Ni5Ca4Te3O18 (space group C2/c)
functional: r2SCAN+U
volume per atom: 12.2 Å3/atom

ZrSc2Cs2S6 (space group C2/m)
functional: r2SCAN+rVV10
computed minimum vertical gap between the valence and conduction bands: 2.37 eV

TcP2O7 (space group P2_1)
functional: r2SCAN meta-GGA
E_above_hull: 0.0 meV/atom
cohesive energy per atom: 5.43 eV per atom
crystallographic density Dx: 3.42 g cm⁻³

CsKCl2O8 (space group R-3m)
functional: HSE06 hybrid DFT
computed minimum vertical gap between the valence and conduction bands: 7.89 eV
computed Eg^SOC: 7.87 eV

RhScBa3O6 (space group R-3c)
functional: GW (G0W0 from r2SCAN)
computed bandgap energy: 4.03 eV

Ga2CuPt4Fe (space group P4/mmm)
functional: r2SCAN meta-GGA
ε1 at 633 nm: -2.4
optical dielectric constant (imaginary part, 633 nm): 17

NbTa8 (space group I4/mmm)
functional: r2SCAN meta-GGA
minimum Ta–Ta interatomic distance: 2.85 Å
distance between the nearest tantalum and niobium atoms: 2.86 Å

HfZr2N (space group Cmc21)
functional: r2SCAN meta-GGA
N quadrupolar coupling constant CQ (absolute value): 0.325 MHz
highest zero-field quadrupole resonance frequency of the N nuclei: 0.288 MHz

Rh2RuCr (space group Pmm2)
functional: r2SCAN meta-GGA
Ru quadrupolar coupling constant CQ (absolute value): 14.5 MHz
highest zero-field quadrupole resonance frequency of the Ru nuclei: 4.21 MHz

Sr2Pd4AgSb3 (space group P-4m2)
functional: r2SCAN meta-GGA
average Bader charge of Sr: 1.45 e
average Bader charge of Pd: -0.63 e
average Bader charge of Ag: -0.10 e
average Bader charge of Sb: -0.09 e

AlRbCs2Cl6 (space group Fm-3m)
functional: r2SCAN+rVV10 shifted to the HSE06 gap
direct absorption onset at α = 10 μm⁻¹: 7.39 eV
α_dir(589 nm): 0.00 per μm
theoretical maximum power conversion efficiency of a 0.5 μm thick solar cell from direct absorption: 0.0 %

barium superoxide (space group C2/c)
functional: r2SCAN meta-GGA
resistivity × MFP, worst axis: 92.1 ×10⁻¹⁶ Ω m²
spin polarization of the current: -100 %

Mo2DyKO8 (space group Pbcn)
functional: r2SCAN shifted to the HSE06 gap
static index of refraction (electronic only): 1.95
ε∞: 3.78
n at 589 nm: 1.99
static electronic birefringence: 0.017
birefringence at 589 nm: 0.015
Abbe's number: 29

ZnRuNiTi (space group Pmmm)
functional: r2SCAN meta-GGA
Fermi-level density of states: 0.19 per eV per atom

Ni2CaO4 (space group P2/c)
functional: r2SCAN+U
magnetization M: 0.14 μB/atom

Ca2Fe2O7 (space group Imma)
functional: r2SCAN+U
resistivity × MFP, worst axis: 95.2 ×10⁻¹⁶ Ω m²

KNaPo5 (space group Cm)
functional: r2SCAN+rVV10
plasma frequency ωp: 1.96 eV
r.m.s. Fermi speed: 7.31 ×10⁵ m/s
product of electrical resistivity ρ and carrier mean free path λ: 102 ×10⁻¹⁶ Ω m²
smallest principal plasma frequency: 0.82 eV
maximum Drude plasma frequency: 2.95 eV
ρλ product along the best axis: 50.5 ×10⁻¹⁶ Ω m²

NpAuRb2O6 (space group I4/mmm)
functional: r2SCAN shifted to the HSE06 gap+SOC
static index of refraction (electronic only): 2.33
ε∞: 5.44
n at 589 nm: 2.82
static electronic birefringence: 0.558
birefringence at 589 nm: 1.149
direct absorption onset at α = 1 μm⁻¹: 2.10 eV

Cs2AgCrCl6 (space group Fm-3m)
functional: r2SCAN+SOC
orbital magnetic moment of silver with spins along c: 0.004 Bohr magnetons
orbital magnetic moment of chromium with spins along c: -0.022 Bohr magnetons
local orbital moment on Ag for spin quantisation along the a axis: 0.000 Bohr magnetons
local orbital moment on Cr for spin quantisation along the a axis: -0.022 Bohr magnetons

tungsten ditelluride (space group P-6m2)
functional: r2SCAN+rVV10
E_above_hull: 40 meV/atom
cohesive energy per atom: 4.54 eV per atom
crystallographic density Dx: 9.28 g cm⁻³
formation energy per atom including spin-orbit coupling: -0.044 eV per atom
experimental value: WTe2 (Pmn21): formation enthalpy = -38 kJ/mol (single crystal, 298.15 K, fluorine combustion calorimetry); WTe2 (orthorhombic, Pmn21): density = 9.43 g/cm³ (298 K)

FeTi4Sb2 (space group I4/mcm)
functional: r2SCAN meta-GGA
number of electrons in occupied 5p states per Sb atom: 3.8
DOS-weighted average of E − EF over occupied Sb 5p states: -3.13 eV

AuPdRh2Mg4 (space group R-3m)
functional: r2SCAN meta-GGA
ε1 at 633 nm: -8.0
optical dielectric constant (imaginary part, 633 nm): 16

Ba4CrSn3O12 (space group Im-3m)
functional: r2SCAN+U
number of electrons in occupied 5p states per Ba atom: 5.9
occupied Ba 5p band center relative to the valence band maximum: -10.63 eV
number of electrons in occupied 3d states per Cr atom: 4.0
occupied Cr 3d band center relative to the valence band maximum: -2.89 eV
number of electrons in occupied 5s states per Sn atom: 0.6
occupied Sn 5s band center relative to the valence band maximum: -7.26 eV

CrLi3Na3Br8 (space group C2/m)
functional: r2SCAN+U+rVV10 shifted to the HSE06 gap
direct absorption onset at α = 1 μm⁻¹: 2.81 eV
computed offset of the absorption onset above the band gap: 0.14 eV
direct absorption onset at α = 10 μm⁻¹: 5.95 eV
α_dir(589 nm): 0.00 per μm
theoretical maximum power conversion efficiency of a 0.5 μm thick solar cell from direct absorption: 3.8 %

SrLiSb (space group Pnma)
functional: r2SCAN+rVV10
electron mass parallel to the b-axis: 0.20 m0
electron m* (∥ a): 0.84 m0
electron effective mass along [001]: 1.2 m0

CrInSbF6 (space group P1)
functional: r2SCAN+U+rVV10
Cr magnetic moment: 3.00 Bohr magnetons

GaInCo2Fe2Ti2 (space group P-4m2)
functional: r2SCAN meta-GGA
plasma frequency ωp: 2.14 eV
r.m.s. Fermi speed: 2.43 ×10⁵ m/s
product of electrical resistivity ρ and carrier mean free path λ: 29.8 ×10⁻¹⁶ Ω m²
smallest principal plasma frequency: 1.58 eV
maximum Drude plasma frequency: 2.37 eV
ρλ product along the best axis: 25.2 ×10⁻¹⁶ Ω m²

VNbC2 (space group R-3m)
functional: r2SCAN meta-GGA
volume per atom: 10.1 Å3/atom

RuMg2La (space group Cmcm)
functional: r2SCAN meta-GGA
volume per atom: 23.3 Å3/atom

BiAgBa4 (space group C2/c)
functional: r2SCAN meta-GGA
plasma frequency ωp: 1.37 eV
r.m.s. Fermi speed: 2.26 ×10⁵ m/s
product of electrical resistivity ρ and carrier mean free path λ: 63.9 ×10⁻¹⁶ Ω m²
smallest principal plasma frequency: 0.96 eV
maximum Drude plasma frequency: 1.65 eV
ρλ product along the best axis: 47.7 ×10⁻¹⁶ Ω m²

ZrCoTlSe3 (space group P2_1/m)
functional: r2SCAN+rVV10
electron effective mass m*: 0.88 m0

Ni2CoCa2 (space group Immm)
functional: r2SCAN+SOC
orbital magnetic moment of cobalt with spins along c: 0.064 Bohr magnetons
orbital magnetic moment of nickel with spins along c: 0.036 Bohr magnetons
local orbital moment on Co for spin quantisation along the a axis: 0.079 Bohr magnetons
local orbital moment on Ni for spin quantisation along the a axis: 0.026 Bohr magnetons